Calculated properties

B3LYP-D4/C-PCM with no outer waters gives aqueous [Sn(C3H2O4)(OH)2(H2O)2] (octahedral, singlet, ligand bound by 2 carboxyl O; ligand, in any protonation state: malonate) a shortest bond length from Sn to the ligand's carboxyl O of 2.075 Å, a longest bond length from Sn to the ligand's carboxyl O of 2.081 Å, a shortest bond length from Sn to hydroxide of 1.996 Å, a longest bond length from Sn to hydroxide of 2.005 Å, a shortest bond length from Sn to water of 2.221 Å and a longest bond length from Sn to water of 2.234 Å.